Crystal	System	Functional	Remark	q_Bader(attacked W) [e]	net Bader charge on the departing O [e]
amorphous WO3	reaction W-O + H2O → W-OH + H-O of one molecule with one W-O bond, at one 1.94 Å bond picked as typical, with the attacked W bonded to 6 O, and the leaving O to 2 W at an angle of 121° to the bond, before the molecule comes	r2SCAN+rVV10	a learned potential made the glass; its cells are open ones, with large voids	3.04	-1.03